Compound	Symmetry	Functional	min. Co–1NN distance [angstrom]	Maximum first-shell bond length around cobalt [angstrom]
Co3NiGe2	Pm, no. 6	PBEsol	2.322	2.739